BeN2Sn2 (space group P212121, #19)
functional: r2SCAN
net magnetic moment: 0.00 μB/atom

inverse Heusler AlFeTi2
functional: r2SCAN
net magnetic moment: 0.25 μB/atom

NiTe2Ti (space group P3m1, #156)
functional: r2SCAN+rVV10
net magnetic moment: 0.00 μB/atom

BNTa3 (space group Cmcm, #63)
functional: r2SCAN
net magnetic moment: 0.00 μB/atom

As2BeMn6Nb6Si3 (space group P21/m, #11)
functional: r2SCAN
remark: the magnetic order is undecided
net magnetic moment: 0.72 μB/atom

Mg4O5V (space group C2/m, #12)
functional: r2SCAN+U
net magnetic moment: 0.00 μB/atom

Li23O48 (space group C2/m, #12)
functional: r2SCAN
remark: the magnetic order is undecided
net magnetic moment: 0.35 μB/atom

RhTi4N3 (space group P63/mmc)
functional: PBEsol
net magnetic moment: 0.00 μB/atom

Fe7CoRh6 (space group R-3)
functional: r2SCAN
net magnetic moment: 2.18 μB/atom

Hf2V5Ni3 (space group Pmma)
functional: r2SCAN
net magnetic moment: 0.00 μB/atom

CeHSe (space group I41md, #109)
functional: r2SCAN
remark: the magnetic order is undecided
net magnetic moment: 0.33 μB/atom

CoIr2S5 (space group I-4, #82)
functional: r2SCAN+rVV10
remark: the magnetic order is undecided
net magnetic moment: 0.15 μB/atom